Calculated properties

compound & symmetry & system & theory & result \\
\hline
HfTa$_2$B$_6$ & P6$_3$/mmc, no. 194 & - & r2SCAN meta-GGA & magnetic moment per atom 0.0 Bohr magnetons per atom \\
K$_3$Sb$_2$(NO$_3$)$_2$F$_7$ & C2/m, no. 12 & - & r²SCANh & computed band gap 4.7 eV \\
Eu$_3$GeS$_4$Br$_2$ & R3, no. 146 & - & r²SCAN+rVV10 & largest atomic magnetic moment 6.84 μB; magnetization 0.86 T; energy gain of the FM state over the most stable alternative spin configuration 3 meV per magnetic atom \\
LiNi$_3$H$_5$ & Cmcm, no. 63 & - & r2SCAN meta-GGA & computed band gap 0.0 eV \\
Li$_5$Cu$_3$S$_4$ & P$\bar{4}$3m, no. 215 & - & r2SCAN meta-GGA & crystal density 3.41 g/cm^3; E$_{compound}$ − E$_{competing}$ phases 25 meV/atom; cohesive energy 3.62 eV/atom \\
TiTc$_3$ & Fm$\bar{3}$m, no. 225 & - & r2SCAN meta-GGA & magnetic moment per atom 0.0 Bohr magnetons per atom \\
VFe$_2$Ru & F$\bar{4}$3m, no. 216 & transition: Curie & PBE linear response, mean field & mean-field Curie temperature from linear-response theory 1400 K \\
K$_4$HgBi$_2$ & R$\bar{3}$m, no. 166 & - & DFT (PBE) & magnetic moment per atom 0.0 Bohr magnetons per atom \\